Relaxed structures from a DFT study of Mn substituting for Co at the coincidence interface of Si-terminated CoSi2(111) with N-terminated wurtzite AlN(000-1)

They can include metastable forms and reference structures, such as a clean host or a free molecule. Learned potentials proposed many of the starting structures, and made any amorphous part.

A slab (Al52Co35MnN52Si72, net moment 10.9 μB), relaxed in r2SCAN with the first 53 atoms held:
212
Lattice="11.2757 0 0 -5.6379 9.765 0 0 0 33.66" pbc="T T F"
N 0.176 6.709 13.651
N 9.715 0.719 13.846
N 4.488 2.232 13.799
N 7.559 2.936 13.782
N -0.649 3.712 13.794
N 2.351 4.533 13.793
N 5.415 5.24 13.789
N -2.798 5.924 13.778
N 3.19 7.514 13.79
N 6.253 8.213 13.85
N -2.012 8.928 13.806
N 0.988 9.7 13.783
N 1.488 1.466 13.862
Al 6.229 1.706 14.346
Al 3.259 0.918 14.441
Al 9.303 2.517 14.44
Al 4.09 4 14.354
Al 7.144 4.7 14.353
Al -1.04 5.482 14.376
Al 1.856 6.281 14.371
Al 4.889 6.96 14.434
Al -0.272 8.388 14.364
Al 1.117 3.248 14.46
Al -3.301 7.631 14.463
Al 2.716 9.279 14.459
Al 0.179 0.21 14.569
Si 2.111 7.807 16.637
Si -1.71 7.852 16.642
Si 2.057 1.276 16.737
Si 9.616 1.294 16.721
Si 0.177 4.501 16.654
Si 5.817 7.832 16.716
Si 5.848 1.311 16.752
Si 3.943 4.515 16.758
Si 7.682 4.557 16.756
Co 0.189 6.721 16.759
Co 0.189 0.208 17.189
Co 3.943 0.233 17.203
Co 7.775 0.165 17.151
Co -1.701 3.445 17.211
Co 1.996 3.418 17.222
Co 3.966 6.725 17.178
Co -3.564 6.808 17.154
Co 5.824 3.458 17.36
Si -1.681 5.663 17.95
Si 2.048 5.628 17.963
Si 0.211 8.884 17.974
Si 7.712 2.344 18.084
Si 0.158 2.354 18.128
Si 3.924 2.384 18.12
Si 5.842 5.656 18.052
Si -3.567 8.929 18.094
Si 3.972 8.88 18.094
Mn 3.655 5.714 5.171
N 4.055 4.055 6.389
N 2.006 6.179 6.387
N 4.872 6.892 6.385
N 3.213 0.971 6.468
N -1.094 5.461 6.51
N 2.766 9.227 6.524
N 0.162 0.169 6.591
N 6.221 1.735 6.61
N 9.278 2.455 6.617
N 1.042 3.183 6.645
N 7.127 4.722 6.571
N -3.304 7.71 6.585
N -0.245 8.455 6.593
Al 4.426 2.269 6.846
Al 0.239 6.641 6.843
Al 1.529 1.405 6.938
Al -0.705 3.76 6.942
Al -2.813 5.907 6.903
Al 6.165 8.123 6.885
Al -2.008 9.039 6.92
Al 9.668 0.662 6.952
Al 7.533 3.024 6.974
Al 2.347 4.457 7.037
Al 5.44 5.194 7.008
Al 3.188 7.533 6.989
Al 1.095 9.723 6.95
N 0.22 6.735 8.839
N 6.236 8.21 8.845
N 9.737 0.715 8.899
N 1.469 1.448 8.89
N 4.516 2.244 8.855
N 7.564 2.942 8.918
N -0.678 3.69 8.89
N 2.342 4.454 8.929
N 5.374 5.224 8.932
N -2.852 5.99 8.884
N 3.222 7.476 8.911
N -1.997 8.96 8.865
N 1.019 9.742 8.891
Al -1.107 5.478 9.321
Al 0.181 0.197 9.427
Al 3.224 0.965 9.364
Al 6.229 1.722 9.419
Al 9.3 2.452 9.436
Al 1.044 3.191 9.438
Al 4.088 3.969 9.439
Al 7.132 4.725 9.378
Al 1.928 6.228 9.408
Al 4.943 6.972 9.435
Al -3.299 7.718 9.403
Al -0.263 8.467 9.383
Al 2.772 9.236 9.385
N 3.209 0.954 11.33
N 6.234 1.714 11.35
N 7.131 4.711 11.331
N -1.109 5.451 11.27
N 1.928 6.23 11.315
N -3.306 7.715 11.337
N -0.274 8.473 11.301
N 2.772 9.247 11.331
N 0.182 0.202 11.363
N 9.302 2.458 11.358
N 1.063 3.203 11.359
N 4.084 3.973 11.363
N 4.951 6.988 11.359
Al -2.829 5.957 11.838
Al 0.176 6.715 11.776
Al 9.723 0.708 11.905
Al 1.483 1.452 11.91
Al 4.497 2.212 11.874
Al 7.558 2.955 11.856
Al -0.672 3.718 11.861
Al 2.345 4.487 11.869
Al 5.402 5.23 11.86
Al 3.206 7.497 11.86
Al 6.253 8.223 11.919
Al -2.003 8.96 11.862
Al 1.026 9.714 11.854
Si 7.716 0.202 19.544
Si -3.571 6.733 19.538
Si 0.188 6.724 19.494
Si 3.954 6.723 19.546
Si 0.183 0.205 19.579
Si 3.946 0.215 19.567
Si -1.702 3.455 19.565
Si 2.053 3.459 19.584
Si 5.829 3.462 19.633
Co -1.67 5.649 20.224
Co 2.047 5.659 20.245
Co 0.194 8.868 20.24
Co 7.714 2.359 20.343
Co 5.832 5.65 20.32
Co -3.568 8.892 20.335
Co 3.944 8.886 20.338
Co 0.174 2.371 20.369
Co 3.94 2.372 20.371
Si 2.063 1.291 21.11
Si 5.83 1.271 21.107
Si 9.581 1.284 21.14
Si 0.186 4.559 21.084
Si 3.933 4.569 21.069
Si 7.725 4.557 21.067
Si -1.683 7.801 21.084
Si 2.066 7.804 21.107
Si 5.828 7.806 21.098
Si 7.711 2.377 22.629
Si -1.684 5.641 22.566
Si 5.836 5.638 22.624
Si 2.063 5.651 22.589
Si -3.56 8.882 22.639
Si 0.191 8.877 22.566
Si 3.952 8.881 22.63
Si 0.171 2.367 22.672
Si 3.965 2.363 22.667
Co 2.069 1.285 23.402
Co 5.853 1.261 23.42
Co 0.184 4.56 23.369
Co 3.946 4.558 23.36
Co 7.723 4.552 23.364
Co -1.675 7.799 23.375
Co 2.061 7.82 23.416
Co 5.832 7.804 23.394
Co 9.56 1.272 23.457
Si 2.066 3.473 24.136
Si 5.829 3.47 24.137
Si -3.555 6.717 24.14
Si 0.201 0.203 24.17
Si 3.943 0.197 24.164
Si 7.704 0.193 24.176
Si -1.679 3.477 24.156
Si 0.187 6.707 24.167
Si 3.949 6.711 24.151
Si 2.074 1.272 25.699
Si 5.862 1.269 25.704
Si 9.558 1.27 25.731
Si 0.18 4.56 25.673
Si 3.964 4.558 25.665
Si 7.717 4.569 25.662
Si -1.696 7.789 25.668
Si 2.07 7.829 25.698
Si 5.851 7.792 25.685
Co 5.83 3.43 26.435
Co 2.076 3.463 26.417
Co -3.561 6.715 26.423
Co 3.92 6.73 26.449
Co 0.168 0.225 26.467
Co 3.985 0.228 26.464
Co -1.68 3.429 26.456
Co 0.232 6.731 26.472
Si 0.239 2.407 27.083
Si 3.916 2.407 27.074
Si 7.707 2.514 27.098
Si -1.673 5.628 27.102
Si 2.078 5.578 27.093
Si 5.824 5.623 27.081
Si 0.061 8.809 27.137
Si 4.067 8.814 27.113
Si -3.557 8.89 27.098

A slab (Al52Co35MnN52Si72, net moment 10 μB), relaxed in r2SCAN with the first 53 atoms held:
212
Lattice="11.2757 0 0 -5.6379 9.765 0 0 0 33.66" pbc="T T F"
N 0.176 6.709 13.651
N 9.715 0.719 13.846
N 4.488 2.232 13.799
N 7.559 2.936 13.782
N -0.649 3.712 13.794
N 2.351 4.533 13.793
N 5.415 5.24 13.789
N -2.798 5.924 13.778
N 3.19 7.514 13.79
N 6.253 8.213 13.85
N -2.012 8.928 13.806
N 0.988 9.7 13.783
N 1.488 1.466 13.862
Al 6.229 1.706 14.346
Al 3.259 0.918 14.441
Al 9.303 2.517 14.44
Al 4.09 4 14.354
Al 7.144 4.7 14.353
Al -1.04 5.482 14.376
Al 1.856 6.281 14.371
Al 4.889 6.96 14.434
Al -0.272 8.388 14.364
Al 1.117 3.248 14.46
Al -3.301 7.631 14.463
Al 2.716 9.279 14.459
Al 0.179 0.21 14.569
Si 2.111 7.807 16.637
Si -1.71 7.852 16.642
Si 2.057 1.276 16.737
Si 9.616 1.294 16.721
Si 0.177 4.501 16.654
Si 5.817 7.832 16.716
Si 5.848 1.311 16.752
Si 3.943 4.515 16.758
Si 7.682 4.557 16.756
Co 0.189 6.721 16.759
Co 0.189 0.208 17.189
Co 3.943 0.233 17.203
Co 7.775 0.165 17.151
Co -1.701 3.445 17.211
Co 1.996 3.418 17.222
Co 3.966 6.725 17.178
Co -3.564 6.808 17.154
Co 5.824 3.458 17.36
Si -1.681 5.663 17.95
Si 2.048 5.628 17.963
Si 0.211 8.884 17.974
Si 7.712 2.344 18.084
Si 0.158 2.354 18.128
Si 3.924 2.384 18.12
Si 5.842 5.656 18.052
Si -3.567 8.929 18.094
Si 3.972 8.88 18.094
N 3.216 0.968 6.536
N 9.28 2.467 6.5
N -1.122 5.465 6.548
N 4.951 6.968 6.5
N -0.26 8.471 6.539
N 0.176 0.207 6.617
N 6.244 1.714 6.627
N 1.04 3.209 6.616
N 4.081 3.968 6.55
N 7.111 4.72 6.625
N 1.91 6.225 6.621
N -3.29 7.731 6.614
N 2.782 9.23 6.613
Al 9.705 0.783 6.947
Al 4.462 2.233 6.927
Al -0.749 3.721 6.897
Al 5.327 5.244 6.912
Al 0.121 6.737 6.909
Al 3.281 7.458 6.939
Al 6.202 8.173 6.949
Al -1.95 9.019 6.909
Al 1.001 9.681 6.95
Al 1.532 1.44 6.964
Al 7.609 2.947 6.953
Al 2.391 4.451 6.957
Al -2.806 5.96 6.95
N 9.731 0.691 8.893
N 1.466 1.464 8.903
N 4.523 2.202 8.908
N 7.544 2.968 8.904
N -0.668 3.696 8.882
N 2.34 4.465 8.896
N 5.394 5.22 8.901
N -2.875 5.972 8.891
N 0.197 6.716 8.888
N 3.206 7.483 8.886
N 6.259 8.24 8.895
N -2.011 8.961 8.887
N 1.062 9.745 8.892
Al -1.113 5.453 9.343
Al -0.262 8.475 9.348
Al 0.181 0.21 9.448
Al 3.212 0.951 9.394
Al 6.247 1.719 9.431
Al 9.299 2.458 9.382
Al 1.045 3.213 9.432
Al 4.093 3.964 9.385
Al 7.111 4.718 9.427
Al 1.918 6.223 9.403
Al 4.954 6.976 9.384
Al -3.296 7.723 9.428
Al 2.784 9.229 9.428
N 3.204 0.952 11.349
N 9.299 2.456 11.333
N 4.084 3.975 11.339
N -1.12 5.448 11.282
N 1.931 6.23 11.313
N 4.948 6.987 11.337
N -0.27 8.48 11.29
N 2.777 9.241 11.349
N 0.181 0.21 11.376
N 6.243 1.71 11.357
N 1.065 3.21 11.358
N 7.126 4.71 11.351
N -3.302 7.707 11.353
Al 0.175 6.718 11.764
Al 9.723 0.714 11.907
Al 1.482 1.459 11.916
Al 4.498 2.216 11.862
Al 7.564 2.951 11.86
Al -0.674 3.714 11.855
Al 2.351 4.488 11.864
Al 5.39 5.232 11.856
Al -2.831 5.955 11.854
Al 3.211 7.489 11.862
Al 6.249 8.222 11.91
Al -1.998 8.958 11.861
Al 1.026 9.71 11.857
Si 7.717 0.199 19.547
Si -3.565 6.739 19.543
Si 0.189 6.723 19.492
Si 3.949 6.724 19.55
Si 0.188 0.202 19.57
Si 3.944 0.214 19.564
Si -1.698 3.458 19.56
Si 2.055 3.457 19.574
Si 5.826 3.462 19.639
Co -1.661 5.647 20.238
Co 2.04 5.649 20.247
Co 0.192 8.867 20.243
Co 0.18 2.372 20.342
Co 5.834 5.661 20.327
Co -3.567 8.897 20.347
Co 3.947 8.889 20.346
Co 3.927 2.369 20.374
Co 7.724 2.356 20.354
Si 5.828 1.271 21.091
Si 9.577 1.278 21.149
Si 0.187 4.564 21.107
Si 3.936 4.571 21.071
Si 7.725 4.561 21.065
Si -1.682 7.805 21.097
Si 2.064 7.804 21.102
Si 5.83 7.808 21.128
Si 2.072 1.284 21.151
Si 0.189 2.384 22.538
Si -1.672 5.651 22.579
Si 2.053 5.651 22.584
Si 5.829 5.667 22.634
Si -3.547 8.899 22.64
Si 0.193 8.88 22.578
Si 3.932 8.897 22.639
Si 3.942 2.362 22.665
Si 7.714 2.36 22.653
Co 5.829 1.27 23.39
Co 0.191 4.515 23.437
Co 3.955 4.578 23.36
Co 7.703 4.573 23.354
Co -1.674 7.803 23.392
Co 2.058 7.804 23.395
Co 5.83 7.819 23.444
Co 2.022 1.307 23.49
Co 9.634 1.305 23.49
Si -1.786 3.533 24.146
Si 2.168 3.534 24.149
Si 5.83 3.469 24.132
Si 0.191 0.12 24.165
Si 3.954 0.204 24.178
Si 7.703 0.205 24.18
Si -3.554 6.717 24.171
Si 0.192 6.724 24.182
Si 3.939 6.72 24.174
Mn 0.19 2.378 24.934
Si 5.829 1.268 25.696
Si 3.939 4.561 25.689
Si 7.717 4.561 25.684
Si -1.672 7.807 25.691
Si 2.055 7.808 25.694
Si 2.105 1.244 25.803
Si 9.551 1.246 25.804
Si 0.189 4.678 25.75
Si 5.829 7.862 25.759
Co 5.828 3.467 26.418
Co 3.933 0.223 26.496
Co 7.726 0.225 26.5
Co -1.657 3.438 26.453
Co 2.035 3.436 26.454
Co -3.595 6.722 26.469
Co 3.978 6.723 26.473
Co 0.192 6.756 26.497
Si 3.989 2.427 27.091
Si 7.668 2.428 27.092
Si -1.717 5.647 27.128
Si 2.099 5.646 27.129
Si 5.831 5.592 27.074
Si -3.477 8.81 27.145
Si 3.858 8.81 27.149
Si 0.192 8.92 27.163
Si 0.188 2.731 27.472

A slab (Al52Co36N52Si72, net moment 8 μB), relaxed in r2SCAN with the first 53 atoms held:
212
Lattice="11.2757 0 0 -5.6379 9.765 0 0 0 33.66" pbc="T T F"
N 0.176 6.709 13.651
N 9.715 0.719 13.846
N 4.488 2.232 13.799
N 7.559 2.936 13.782
N -0.649 3.712 13.794
N 2.351 4.533 13.793
N 5.415 5.24 13.789
N -2.798 5.924 13.778
N 3.19 7.514 13.79
N 6.253 8.213 13.85
N -2.012 8.928 13.806
N 0.988 9.7 13.783
N 1.488 1.466 13.862
Al 6.229 1.706 14.346
Al 3.259 0.918 14.441
Al 9.303 2.517 14.44
Al 4.09 4 14.354
Al 7.144 4.7 14.353
Al -1.04 5.482 14.376
Al 1.856 6.281 14.371
Al 4.889 6.96 14.434
Al -0.272 8.388 14.364
Al 1.117 3.248 14.46
Al -3.301 7.631 14.463
Al 2.716 9.279 14.459
Al 0.179 0.21 14.569
Si 2.111 7.807 16.637
Si -1.71 7.852 16.642
Si 2.057 1.276 16.737
Si 9.616 1.294 16.721
Si 0.177 4.501 16.654
Si 5.817 7.832 16.716
Si 5.848 1.311 16.752
Si 3.943 4.515 16.758
Si 7.682 4.557 16.756
Co 0.189 6.721 16.759
Co 0.189 0.208 17.189
Co 3.943 0.233 17.203
Co 7.775 0.165 17.151
Co -1.701 3.445 17.211
Co 1.996 3.418 17.222
Co 3.966 6.725 17.178
Co -3.564 6.808 17.154
Co 5.824 3.458 17.36
Si -1.681 5.663 17.95
Si 2.048 5.628 17.963
Si 0.211 8.884 17.974
Si 7.712 2.344 18.084
Si 0.158 2.354 18.128
Si 3.924 2.384 18.12
Si 5.842 5.656 18.052
Si -3.567 8.929 18.094
Si 3.972 8.88 18.094
N 3.216 0.968 6.537
N 9.28 2.467 6.5
N -1.122 5.465 6.548
N 4.951 6.968 6.5
N -0.26 8.471 6.538
N 0.176 0.207 6.617
N 6.244 1.714 6.627
N 1.04 3.209 6.616
N 4.081 3.968 6.55
N 7.111 4.719 6.625
N 1.91 6.225 6.621
N -3.29 7.731 6.614
N 2.782 9.23 6.613
Al 9.705 0.783 6.947
Al 4.462 2.233 6.928
Al -0.749 3.721 6.897
Al 5.327 5.244 6.912
Al 0.121 6.737 6.909
Al 3.281 7.458 6.939
Al 6.202 8.173 6.949
Al -1.95 9.019 6.908
Al 1.001 9.681 6.95
Al 1.532 1.44 6.964
Al 7.609 2.947 6.953
Al 2.391 4.451 6.957
Al -2.806 5.96 6.95
N 9.731 0.691 8.893
N 1.466 1.464 8.904
N 4.523 2.202 8.908
N 7.544 2.968 8.904
N -0.668 3.696 8.882
N 2.34 4.465 8.897
N 5.394 5.22 8.901
N -2.875 5.972 8.891
N 0.197 6.717 8.888
N 3.206 7.483 8.887
N 6.259 8.24 8.895
N -2.011 8.961 8.887
N 1.062 9.745 8.892
Al -1.113 5.454 9.343
Al -0.262 8.475 9.348
Al 0.181 0.21 9.448
Al 3.212 0.951 9.394
Al 6.247 1.719 9.431
Al 9.299 2.458 9.382
Al 1.045 3.213 9.432
Al 4.093 3.964 9.385
Al 7.111 4.718 9.427
Al 1.918 6.223 9.403
Al 4.954 6.976 9.384
Al -3.296 7.723 9.428
Al 2.784 9.229 9.428
N 3.204 0.952 11.349
N 9.299 2.456 11.333
N 4.084 3.975 11.339
N -1.12 5.448 11.282
N 1.931 6.23 11.313
N 4.948 6.987 11.337
N -0.27 8.48 11.29
N 2.777 9.241 11.349
N 0.181 0.21 11.376
N 6.243 1.71 11.357
N 1.065 3.21 11.358
N 7.126 4.71 11.351
N -3.302 7.707 11.353
Al 0.175 6.718 11.764
Al 9.723 0.714 11.907
Al 1.482 1.459 11.916
Al 4.498 2.216 11.862
Al 7.564 2.951 11.859
Al -0.674 3.714 11.854
Al 2.351 4.488 11.864
Al 5.39 5.232 11.856
Al -2.831 5.955 11.854
Al 3.212 7.489 11.862
Al 6.249 8.222 11.91
Al -1.998 8.958 11.861
Al 1.026 9.71 11.857
Si 7.717 0.199 19.546
Si -3.564 6.74 19.543
Si 0.189 6.723 19.489
Si 3.949 6.725 19.55
Si 0.188 0.204 19.572
Si 3.943 0.214 19.563
Si -1.697 3.457 19.562
Si 2.054 3.456 19.576
Si 5.826 3.463 19.638
Co -1.66 5.648 20.238
Co 2.04 5.649 20.247
Co 0.192 8.866 20.241
Co 0.181 2.373 20.338
Co 5.834 5.661 20.326
Co -3.566 8.898 20.347
Co 3.947 8.89 20.345
Co 3.929 2.368 20.372
Co 7.722 2.356 20.352
Si 2.067 1.289 21.142
Si 5.828 1.27 21.086
Si 9.582 1.283 21.139
Si 0.187 4.556 21.101
Si 3.934 4.569 21.069
Si 7.727 4.559 21.061
Si -1.68 7.805 21.09
Si 2.062 7.804 21.095
Si 5.83 7.811 21.127
Si 0.189 2.384 22.557
Si -1.674 5.648 22.58
Si 2.055 5.648 22.586
Si 5.829 5.674 22.63
Si -3.55 8.898 22.639
Si 0.193 8.882 22.572
Si 3.935 8.896 22.638
Si 3.94 2.37 22.664
Si 7.716 2.367 22.651
Co 5.829 1.272 23.383
Co 0.191 4.502 23.43
Co 3.959 4.581 23.357
Co 7.699 4.577 23.35
Co -1.674 7.805 23.384
Co 2.057 7.806 23.388
Co 5.829 7.821 23.446
Co 2.016 1.314 23.475
Co 9.639 1.312 23.473
Si 0.191 0.148 24.13
Si -1.767 3.524 24.13
Si 2.149 3.525 24.134
Si 5.83 3.469 24.129
Si 3.953 0.208 24.169
Si 7.704 0.209 24.171
Si -3.553 6.719 24.164
Si 0.191 6.72 24.173
Si 3.937 6.721 24.168
Co 0.189 2.324 24.971
Si 5.829 1.272 25.689
Si 3.935 4.563 25.678
Si 7.72 4.563 25.674
Si 0.189 4.665 25.725
Si -1.674 7.81 25.682
Si 2.057 7.811 25.685
Si 2.111 1.264 25.761
Si 9.544 1.265 25.759
Si 5.829 7.877 25.753
Co -1.649 3.434 26.42
Co 2.027 3.433 26.422
Co 5.828 3.472 26.416
Co 3.93 0.227 26.489
Co 7.729 0.229 26.493
Co -3.594 6.725 26.462
Co 3.978 6.726 26.466
Co 0.191 6.764 26.48
Si 3.984 2.428 27.072
Si 7.673 2.429 27.073
Si -1.707 5.646 27.105
Si 2.09 5.646 27.107
Si 5.831 5.599 27.062
Si -3.484 8.82 27.124
Si 3.864 8.82 27.129
Si 0.193 8.927 27.153
Si 0.188 2.729 27.429

A slab (Al52Co35MnN52Si72, net moment 10.7 μB), relaxed in r2SCAN with the first 53 atoms held:
212
Lattice="11.2757 0 0 -5.6379 9.765 0 0 0 33.66" pbc="T T F"
N 0.176 6.709 13.651
N 9.715 0.719 13.846
N 4.488 2.232 13.799
N 7.559 2.936 13.782
N -0.649 3.712 13.794
N 2.351 4.533 13.793
N 5.415 5.24 13.789
N -2.798 5.924 13.778
N 3.19 7.514 13.79
N 6.253 8.213 13.85
N -2.012 8.928 13.806
N 0.988 9.7 13.783
N 1.488 1.466 13.862
Al 6.229 1.706 14.346
Al 3.259 0.918 14.441
Al 9.303 2.517 14.44
Al 4.09 4 14.354
Al 7.144 4.7 14.353
Al -1.04 5.482 14.376
Al 1.856 6.281 14.371
Al 4.889 6.96 14.434
Al -0.272 8.388 14.364
Al 1.117 3.248 14.46
Al -3.301 7.631 14.463
Al 2.716 9.279 14.459
Al 0.179 0.21 14.569
Si 2.111 7.807 16.637
Si -1.71 7.852 16.642
Si 2.057 1.276 16.737
Si 9.616 1.294 16.721
Si 0.177 4.501 16.654
Si 5.817 7.832 16.716
Si 5.848 1.311 16.752
Si 3.943 4.515 16.758
Si 7.682 4.557 16.756
Co 0.189 6.721 16.759
Co 0.189 0.208 17.189
Co 3.943 0.233 17.203
Co 7.775 0.165 17.151
Co -1.701 3.445 17.211
Co 1.996 3.418 17.222
Co 3.966 6.725 17.178
Co -3.564 6.808 17.154
Co 5.824 3.458 17.36
Si -1.681 5.663 17.95
Si 2.048 5.628 17.963
Si 0.211 8.884 17.974
Si 7.712 2.344 18.084
Si 0.158 2.354 18.128
Si 3.924 2.384 18.12
Si 5.842 5.656 18.052
Si -3.567 8.929 18.094
Si 3.972 8.88 18.094
Mn 4.511 8.713 5.188
N 0.101 0.136 6.381
N 4.925 7.068 6.386
N 2.879 9.19 6.383
N 9.271 2.467 6.534
N 4.085 3.974 6.499
N -0.224 8.469 6.54
N 3.204 0.951 6.597
N 6.261 1.696 6.601
N 1.036 3.177 6.599
N 7.091 4.74 6.61
N -1.124 5.465 6.626
N 1.915 6.197 6.616
N -3.281 7.733 6.553
Al 5.297 5.283 6.848
Al 1.396 1.361 6.891
Al 4.501 2.275 6.941
Al 2.389 4.463 6.923
Al 0.214 6.747 6.938
Al -1.955 8.914 6.917
Al 1.122 9.655 6.852
Al 9.696 0.771 6.999
Al 7.6 2.962 6.964
Al -0.74 3.666 6.956
Al -2.875 6.035 6.963
Al 3.186 7.438 7.02
Al 6.308 8.203 7.007
N 1.465 1.44 8.848
N 1.087 9.739 8.842
N 9.73 0.708 8.921
N 4.517 2.195 8.887
N 7.527 2.974 8.908
N -0.668 3.712 8.896
N 2.341 4.434 8.892
N 5.387 5.255 8.853
N -2.854 5.949 8.9
N 0.163 6.713 8.902
N 3.222 7.48 8.927
N 6.246 8.23 8.925
N -1.992 8.995 8.888
Al -0.247 8.495 9.338
Al 0.173 0.203 9.449
Al 3.204 0.958 9.416
Al 6.249 1.698 9.412
Al 9.285 2.464 9.393
Al 1.057 3.195 9.419
Al 4.094 3.974 9.358
Al 7.099 4.726 9.418
Al -1.119 5.455 9.411
Al 1.914 6.202 9.364
Al 4.954 6.984 9.437
Al -3.285 7.726 9.387
Al 2.793 9.233 9.431
N 6.24 1.706 11.344
N 9.295 2.463 11.339
N 1.063 3.198 11.349
N 4.091 3.976 11.323
N 7.117 4.714 11.345
N -1.119 5.446 11.314
N 1.927 6.222 11.297
N -3.293 7.709 11.336
N -0.263 8.485 11.285
N 0.184 0.213 11.378
N 3.2 0.958 11.353
N 4.95 6.982 11.364
N 2.776 9.242 11.354
Al 2.351 4.485 11.85
Al 0.182 6.721 11.764
Al 9.722 0.716 11.904
Al 1.48 1.457 11.926
Al 4.501 2.219 11.861
Al 7.557 2.954 11.855
Al -0.671 3.708 11.864
Al 5.388 5.229 11.867
Al -2.838 5.959 11.856
Al 3.203 7.484 11.857
Al 6.258 8.222 11.906
Al -1.994 8.957 11.855
Al 1.028 9.712 11.861
Si 7.716 0.202 19.544
Si -3.571 6.733 19.538
Si 0.188 6.724 19.493
Si 3.954 6.723 19.546
Si 0.183 0.206 19.579
Si 3.947 0.215 19.567
Si -1.702 3.455 19.565
Si 2.053 3.459 19.584
Si 5.829 3.462 19.633
Co -1.67 5.649 20.224
Co 2.047 5.659 20.245
Co 0.194 8.868 20.24
Co 7.714 2.359 20.343
Co 5.832 5.651 20.32
Co -3.568 8.892 20.335
Co 3.944 8.886 20.338
Co 0.174 2.371 20.369
Co 3.94 2.372 20.371
Si 2.063 1.291 21.11
Si 5.829 1.271 21.106
Si 9.581 1.284 21.14
Si 0.186 4.559 21.083
Si 3.933 4.569 21.069
Si 7.725 4.557 21.067
Si -1.683 7.801 21.084
Si 2.066 7.804 21.107
Si 5.828 7.806 21.098
Si 7.711 2.377 22.629
Si -1.684 5.641 22.566
Si 5.836 5.638 22.624
Si 2.063 5.651 22.589
Si -3.56 8.883 22.639
Si 0.191 8.877 22.566
Si 3.952 8.881 22.63
Si 0.171 2.367 22.672
Si 3.965 2.363 22.667
Co 2.068 1.285 23.402
Co 5.853 1.261 23.42
Co 0.184 4.559 23.369
Co 3.946 4.558 23.36
Co 7.723 4.552 23.364
Co -1.675 7.799 23.375
Co 2.061 7.82 23.415
Co 5.832 7.804 23.394
Co 9.56 1.272 23.456
Si 2.066 3.473 24.136
Si 5.829 3.471 24.137
Si -3.555 6.717 24.14
Si 0.201 0.203 24.17
Si 3.943 0.197 24.163
Si 7.704 0.193 24.176
Si -1.679 3.477 24.156
Si 0.187 6.707 24.166
Si 3.949 6.711 24.15
Si 2.074 1.272 25.699
Si 5.862 1.269 25.704
Si 9.558 1.27 25.731
Si 0.18 4.56 25.673
Si 3.964 4.558 25.665
Si 7.717 4.569 25.662
Si -1.696 7.789 25.668
Si 2.07 7.829 25.698
Si 5.851 7.792 25.684
Co 5.829 3.43 26.434
Co 2.075 3.463 26.417
Co -3.561 6.715 26.422
Co 3.92 6.73 26.449
Co 0.168 0.226 26.467
Co 3.985 0.228 26.464
Co -1.68 3.429 26.456
Co 0.232 6.731 26.471
Si 0.239 2.407 27.083
Si 3.916 2.407 27.074
Si 7.707 2.514 27.097
Si -1.673 5.628 27.102
Si 2.078 5.578 27.093
Si 5.824 5.623 27.081
Si 0.061 8.809 27.137
Si 4.067 8.815 27.113
Si -3.557 8.89 27.098
